We ran r2SCAN on Li2Sc2ZrS6 (C2/m) and found that its hole effective mass along the b axis is 0.62 m0, its hole effective mass along the a axis is 0.63 m0 and its hole effective mass m_h* normal to the (001) plane is 1.3 m0. We ran r2SCAN with spin–orbit coupling on C12H17ClO3 (P-1) and found that its band gap E_g including spin-orbit coupling (r2SCAN) is 3.94 eV.